Simulation summary

At the HSE06 level, PbSnF$_{6}$ (space group R$\bar{3}$, no. 148) shows a calculated direct band gap of 6.22 eV, a calculated band-gap energy (incl. SOC) of 5.73 eV and a calculated E$_{g}$^dir (with SOC) of 5.99 eV.